DFT results

When an In atom (bonded to 5 O; 2.75 Å from the defect) at interstitial H (charge +1; as a hydroxyl; nearest metals In at 2.6 Å, Zn at 2.6 Å, Ga at 2.7 Å, In at 2.8 Å and Zn at 2.8 Å) in underdense amorphous InGaZnO4 of density 5.24 g/cm³ is calculated with HSE06 on r2SCAN geometries (remark: such values missed their lab check, which had only other elements; a learned potential made the glass), the quadrupole coupling C_Q of ¹¹⁵In is -217 MHz.